First-principles data

When a (11-20) film of SrMgZn2Ge2 (≈9-Å-thick layer with the outermost Zn substituted by Cd, indices in the ordered crystal's lattice basis) is calculated with DFT-LDA (remark: doubtful), the work function is 3.45 eV.

When the (100) surface of LaGa2Al4 in Cmmm (4.2 Å film) is calculated with hybrid DFT (HSE06), the work function is 3.99 eV.

When the (010) face of CoCrP2 in P2_1/m, No. 11 (t_film = 7.7 Å) is calculated with DFT-LDA (remark: doubtful), the work function is 4.80 eV.

We ran vdW-DF3-opt1 on the (010) surface of HfRhAl in Pnma (8.5 Å film) and found that its work function is 4.60 eV.

We ran DFT (PBEsol) on the (10-10) surface of Ni2AgIn in P-3m1 (5.8 Å film) and found that its work function is 4.27 eV.

When the (010) face of Ca2YAu3 in Cmmm, No. 65 (t_film = 22.8 Å) is calculated with hybrid DFT (HSE06), the work function is 2.91 eV.

When the (001) face of Ca2MnN3 in P-1, No. 2 (t_film = 17.3 Å) is calculated with DFT (r2SCAN) (remark: doubtful), the work function is 3.08 eV.

We ran HISS on the (0001) surface of Co3Si2 in P-3m1 (9.3 Å film) and found that its work function is 4.65 eV.

When the (110) face of Ag2Cu7 in I4/mmm, No. 139 (t_film = 7.7 Å) is calculated with SOGGA, the work function is 4.54 eV.

When the (110) surface of Ir4CuAl5 in P4/mmm (8.4 Å film) is calculated with vdW-DF-C09, the work function is 4.98 eV.

When the (10-10) face of Y3PtAu2In3 in P-62m, No. 189 (t_film = 13.3 Å) is calculated with DFT (r2SCAN), the work function is 3.49 eV.

We ran BLYP on the (110) face of Y5Ir4Ni in P4/mmm, No. 123 (t_film = 4.7 Å) and found that its work function is 2.39 eV.